Calculated properties

NiAl3 (nickel trialuminide) in Pnma, cementite-type, c < a < b, (110) plane sheared toward [001], other stresses relaxed by r2SCAN -> G (small strain) 85 GPa
AuAl2 (purple plague) in Fm-3m, fluorite structure, (001)[110] shear, other stress components relaxed by r2SCAN -> G (small strain) 54 GPa
InAs (indium arsenide) in F-43m, shear plane (001), shear direction [100], remaining stresses zero by r2SCAN -> G (small strain) 38 GPa
PtCoO2 (platinum cobalt oxide) in R-3m, delafossite structure, in shear on (0001) along [0-110], other stresses relaxed by r2SCAN -> G (small strain) 85 GPa
Fe (iron) in Im-3m, shear plane (112), shear direction [11-1], remaining stresses zero by PBEsol -> G (small strain) 90 GPa